* KAgSe in P4/nmm, (100) face, d$_{slab}$ = 4.4 Å: HSEsol computed smallest direct gap 1.352 eV
* Sc3Ru2NiSn3 in P-62m, (10-10) surface, 12.8 Å film: DFT-r2SCAN surface energy 1.63 J/m²
* Ga3AlB3N7 in R3m: DFT-HSE06 energy of formation -0.60 eV per atom
* Nb$_5$V in C2/m, (010) face, d$_{slab}$ = 20.4 Å: PET-MAD-S 1.6 (machine-learned potential) surface energy 2.13 J/m²
* ordered Zr$_3$Mo$_{0.5}$W$_{1.5}$ in Amm2: PET-MAD-S 1.6 (machine-learned potential) volume 19.9 Å³ per atom
* Cu$_4$Si in I4/m: DFT-PBEsol density of states within about 0.4 eV of the Fermi level 0.259 states/eV per atom
* PbAt2 in P63mc, sheet, 1 layer: SCAN (remark: doubtful: it includes the strain energy of another functional's geometry) energy of formation -0.76 eV per atom
* Th$_3$Pt$_4$ in R$\bar{3}$, substitutional iridium impurity at the platinum site (Ir$_{Pt}$) (site 3 of 3), 6.25% Ir doping: DFT-r2SCAN lattice constant a 13.78 Å, lattice constant c 5.790 Å, mean distance from the doped site to its 10 nearest neighbours 3.070 Å, change in volume per atom -0.250 %
* ordered Mo$_{0.5}$W$_{2.5}$Si in P$\bar{4}$m2: DFT-PBEsol bulk modulus 292 GPa
* CaZnSbH in P3m1, neutral antisite zinc on the calcium sublattice (Zn$_{Ca}$), 36-atom supercell, elemental reference states: PET-OMAD-S (machine-learned potential) defect formation energy 3.39 eV
* ordered In$_{0.5}$Al$_{0.5}$Se in Cc, (010) face, d$_{slab}$ = 4.3 Å: DFT-HSE06 ionization potential 5.43 eV
* Chevrel-phase SrMo$_6$Se$_8$, substitutional tellurium impurity at the selenium site (Te$_{Se}$) (3-fold site), 1 out of 16: PBEsol+DMFT largest lasting moment of a d shell in the paramagnet 0.137 μB, largest instantaneous moment of a d shell 1.725 μB
* CsNiI$_3$ in P6$_3$/mmc, (10$\bar{1}$0) face, d$_{slab}$ = 20.5 Å: DFT-r2SCAN (remark: not the ground state) electron affinity 3.66 eV
* YInN2 in Pmmm: SevenNet-l3i5 (machine-learned potential) elastic Debye temperature 470.4 K
* RhCu$_3$Al$_6$ in P3m1, (11$\bar{2}$0) face, d$_{slab}$ = 8.3 Å: r2SCAN+D3(BJ) (remark: doubtful) density of states within about 0.2 eV of the Fermi level 0.269 states/eV per atom
* MgCr5Te3Se5 in Cm: SevenNet-0 (machine-learned potential) bulk modulus 59 GPa
* ordered Cd$_{0.375}$Hg$_{0.25}$Zn$_{0.375}$S in P3m1, neutral antisite zinc on the mercury sublattice (Zn$_{Hg}$) (site 2 of 2), 48-atom supercell, elemental reference states: DFT-PBEsol defect formation energy -1.33 eV
* USeO5 in P21/m, sheet, 1 layer: HSE06+D3(BJ) electron affinity 3.99 eV
* L10 MnAl, substitutional gallium impurity at the aluminum site (Ga$_{Al}$), 1 out of 16: DFT-r2SCAN density of states within about 0.4 eV of the Fermi level 0.519 states/eV per atom, spin polarisation near the Fermi level -38.94 %, largest spin moment on one atom 2.824 μB
* PtAu in Cmmm, (100) face, d$_{slab}$ = 9.7 Å: DFT-PBEsol work function 5.05 eV
* Ti6Cu4InPb5 in Amm2: HISS volume 18.3 Å³ per atom
* Ta$_3$Mo, thin film exposing the (100) face, approximately 9 Å thick, {110} in cubic notation: DFT-PBEsol work function 4.74 eV
* PdPt2NiS8 in C2/m: HSE06+D3 energy of mixing from Pt3NiS8 and Pd3NiS8 in the R-3m structure 0.5 meV/atom
* La$_2$AuGe in P2$_1$/m, neutral germanium-site vacancy (V$_{Ge}$), periodic cell with 32 atoms: HSE12s density of states within about 0.4 eV of the Fermi level 0.833 states/eV per atom